Formula; Symmetry; Functional; Remark; Specific surface energy [J/m²]
(111)-oriented Fe₃ReO₈ surface; C2; r²SCAN; may be polar; 0.69
(211)-oriented Li₄Be₃O₅ surface; C2; r²SCAN; may be polar; 0.84
(10-14)-oriented LuZrCN surface; R3m; r²SCAN; -; 1.47
(11-20)-oriented BaCa₂MnPHF₄ surface; R3m; r²SCAN; -; 0.63